Within HSE06, O on C's site next to P on Si's site in 3C-SiC (F-43m) (in its lowest form at each charge) (remark: not checked against measurements) is found to have a relaxation volume (charge +1, Fermi level at the valence band top) of 0.4 Å³, a relaxation volume (charge +1, Fermi level at the conduction band bottom) of 0.0 Å³, a slope of the formation energy with tensile biaxial strain in the (001) plane (charge +1, Fermi level at the valence band top) of -7 meV/%, a slope of the formation energy with tensile strain under uniaxial stress along [110] (charge +1, Fermi level at the valence band top, minimum over orientations) of -91 meV/% and a slope of the formation energy with tensile strain under uniaxial stress along [110] (charge +1, Fermi level at the valence band top, maximum over orientations) of 83 meV/%.